Calculated properties

[r²SCAN+U] LiV2O4 (space group Imma, #74): maximum magnetic moment on an individual atom = 1.38 μ_B, volume magnetization μ_0M = 0.50 T, ferromagnetic stabilization energy relative to the lowest competing magnetic order = 5 meV per magnetic atom
[DFT-r2SCAN] FeRuO4 (space group P21212, #18): maximum magnetic moment on an individual atom = 3.63 μ_B, volume magnetization μ_0M = 0.00 T
[DFT-r2SCAN] W4Fe2Ge (space group I4/mmm, #139) (remark: the magnetic order is undecided): maximum magnetic moment on an individual atom = 2.80 μ_B, volume magnetization μ_0M = 0.60 T, magnitude of the spin polarization at the Fermi level = 16 %, ferromagnetic stabilization energy relative to the lowest competing magnetic order = 0.0 meV per magnetic atom
[r²SCAN+rVV10] Bi2IrO7 (space group P-1): maximum magnetic moment on an individual atom = 0.75 μ_B, volume magnetization μ_0M = 0.00 T, magnitude of the spin polarization at the Fermi level = 0.00 %